Computed values

Task: estimate the DFT (r2SCAN) result for AsCoLi [No. 129].
Answer: lattice parameter along the a axis 3.708 angstrom and c 6.110 angstrom